First-principles data

Al7Co4Ir in Pmmm, -1% biaxial strain in the (001) plane / DFT-PBE / theoretical bandgap 0.00 eV
Fe2Th in Fd-3m, at 6 GPa / LDA (VWN) / theoretical bandgap 0.00 eV
AlInO3 in R3c / GW (G0W0@PBE) / theoretical bandgap 3.83 eV
ReSO6 in I4/mmm, at 7.5 GPa / DFT (r2SCAN) / theoretical bandgap 0.00 eV
Nb3Al in Fm-3m, on the lattice of AlW3 / DFT (LDA) / theoretical bandgap 0.00 eV; vs experiment: unstrained Nb3Al (Pm-3n): band gap = 0 eV (a metal, no gap)
CdPd in Pm-3m / DFT-PBE / theoretical bandgap 0.00 eV
ScMgSe2I in I-4m2, at 3 GPa / DFT (LDA) / theoretical bandgap 1.71 eV
Ti2ZrN3 in C2/m / DFT-PBEsol / theoretical bandgap 0.00 eV